compound & space group & case & experiment & method & remark & result \\
\hline
GeO$_8$Ti$_3$ & #21 & $\mathrm{N_{O}}$, 4g site at (0, 0.2, 0) & - & hybrid DFT (HSE06) & further charges may be stable & transition level ε(3+/2+) measured from the VBM 1.13 eV; transition level ε(3+/2+) measured down from the CBM 2.83 eV; transition level ε(2+/-) measured from the VBM 1.91 eV; transition level ε(2+/-) measured down from the CBM 2.05 eV \\
BiCsF$_6$ & #148 & $\mathrm{Sn_{Bi}}$ & - & hybrid DFT (HSE06) & further charges may be stable & transition level ε(0/-) measured from the VBM 2.31 eV; transition level ε(0/-) measured down from the CBM 3.09 eV \\
wurtz-kesterite Ag$_2$CdS$_4$Sn & - & $\mathrm{Er_{Cd}}$ & - & hybrid DFT (HSE06) & 4f levels left out & transition level ε(+/0) measured from the VBM 1.56 eV; transition level ε(+/0) measured down from the CBM 0.02 eV \\
Sr3CuPtO6 & C2/c & (001) surface, ending in half a plane of O over half a plane of Pt, O, half a plane of O and Sr & - & DFT (r2SCAN) & - & surface formation energy 1.46 J m⁻² \\
rock-salt HfC & Fm-3m & (100) surface, ending in HfC over HfC & HfC (phase not stated): mean surface energy = 2.13 J/m² (1723 K, multiphase equilibrium) & DFT (r2SCAN) & - & surface formation energy 1.86 J m⁻² \\
La$_2$Zn$_{17}$ & #166 & (01$\bar{1}$2) surface, top layer half a layer of Zn, then La & - & DFT (r2SCAN) & - & surface formation energy 1.29 J m⁻² \\
Cd4TeSeS2 & I-42m & (102) surface, ending in Cd over Cd2TeSeS2, from the bulk band edges & - & r2SCAN+rVV10 & - & electron affinity 4.82 eV \\
Pr$_2$(HPO$_3$)$_3$·H$_2$O & #14 & $\mathrm{V_{Pr}}$, Wyckoff position 4e at (0.09, 0.21, 0.46), chemical potentials fixed by the host's decomposition products & - & r2SCAN with HSE06 band edges & - & defect formation energy of the +1 charge state for E$_F$ at the valence band edge 3.99 eV; defect formation energy of the -1 charge state for E$_F$ at the valence band edge 6.62 eV; defect formation energy of the -3 charge state for E$_F$ at the valence band edge 15.23 eV \\
As$_2$Be$_2$Ca & #164 & (10$\bar{1}$1) surface, top layer Be, then As, from the bulk band edges & - & hybrid DFT (HSE06) & - & VBM depth below vacuum 3.88 eV \\
C$_3$N$_6$Sc$_2$ & #167 & $\mathrm{Li_{i}}$ & - & hybrid DFT (HSE06) & further charges may be stable & transition level ε(+/0) measured from the VBM 4.33 eV; transition level ε(+/0) measured down from the CBM 0.34 eV \\
zircon-type O$_4$SiZr & - & $\mathrm{La_{Zr}}$-$\mathrm{V_{O}}$ associate & - & DFT (r2SCAN) & - & metastable transition level ε(+/0) measured from the VBM 2.97 eV; metastable transition level ε(0/-) measured from the VBM 2.65 eV \\
O$_3$SeSr & #11 & $\mathrm{Li_{i}}$ & - & r2SCAN with HSE06 band edges & further charges may be stable & number of unpaired electrons in the +1 charge state 0.00; number of unpaired electrons in the 0 charge state 1 \\